Calculated properties

wurtzite AlN(0001) capacitor with short-circuited Pt(111) electrodes, 8 cation planes thick, fcc Pt strained to fit the film, single domain, with 1/3 F added for each outermost cation at its top interface, polarized away from the top interface, at the interface that the polarization points toward by r2SCAN+rVV10 (remark: not checked against measurements; an interface reacted) → areal density of contacts between aluminum in the film and platinum in the electrode 24.0 per nm², minimum distance between Al in the film and Pt in the electrode 2.53 Å, average Al–Pt contact length (Al in the film, Pt in the electrode) 2.71 Å